NiIrGe2 in P21/c, -0.75% isotropic strain within the (001) plane by DFT (PBEsol) → density of states within about 0.4 eV of the Fermi level 0.332 states/eV per atom, energy relative to the unstrained cell 1.202 meV/atom, mean in-plane stress, positive in tension -1.748 GPa
MoSnS4 in Pmmn by DFT (PBEsol) → density of states within about 0.4 eV of the Fermi level 0.451 states/eV per atom
Cu5Au5Sn2 in P2, at 10 GPa by r2SCAN meta-GGA → density of states within about 0.4 eV of the Fermi level 0.265 states/eV per atom
GdSb2 in P4/nmm by DFT (PBEsol) → density of states within about 0.4 eV of the Fermi level 0.677 states/eV per atom, largest spin moment on one atom 6.807 μB
Ba3Au2Zn2P4 in P-3m1, at 6 GPa by v2-sregTM → density of states within about 0.4 eV of the Fermi level 0.186 states/eV per atom
GdPdAl in Pnma by r2SCAN meta-GGA → density of states within about 0.4 eV of the Fermi level 0.492 states/eV per atom, spin polarisation near the Fermi level 21.25 %, largest spin moment on one atom 6.878 μB
Ca3RuS6 in R-3c by r2SCAN meta-GGA → density of states within about 0.4 eV of the Fermi level 0.635 states/eV per atom
CdSiAs2 in Amm2 by r2SCAN meta-GGA → density of states within about 0.4 eV of the Fermi level 0.235 states/eV per atom